Computed values

1. K3Nb3O6(BO3)2 (P31m): HSE06 hybrid DFT calculated bandgap 3.92 eV
2. LiZrSe2 (P-3m1): r2SCAN+rVV10 magnetic moment 0.00 μB per atom